Calculated properties

| Compound | Functional | Remark | Standard deviation over sites of the Fermi level, counted upwards from the conduction band minimum, at which the ion takes two electrons and parts into a neutral O vacancy and a distant ion (charge +1) [eV] |
|---|---|---|---|
| Cl-for-O substitution in amorphous In-Ga oxide with 1 In to every 2 Ga | HISS | a learned potential made the glass; not checked against measurements | 0.39 |
| single Cl-for-O substitution in amorphous-phase Ga2O3 | HSE06 hybrid DFT | a learned potential made the glass; not checked against measurements | 0.16 |
| F-for-O substitution in amorphous In-Zn oxide with 5 In to every 1 Zn | HSE06 hybrid DFT | a learned potential made the glass; not checked against measurements; the sites that gave a value needn't be typical; some of the neutral vacancies are shallow in r2SCAN, and may ionise in a larger cell | 0.42 |
| Cl-for-O substitution in amorphous In-Ga oxide with 1 In to every 1 Ga | r2SCAN meta-GGA | a learned potential made the glass; not checked against measurements; the sites that gave a value needn't be typical | 0.34 |